Crystal & Space group & Theory & Remark & Average distance from Pb to its 2 nearest neighbors [angstrom] \\
\hline
Pb$_{2}$Si$_{4}$C$_{5}$Ge & Cm, no. 8 & DFT (r2SCAN) & doubtful: the cells may differ in a second way, such as a distortion that only some of them made, so their differences needn't come from the stated change & 2.409 \\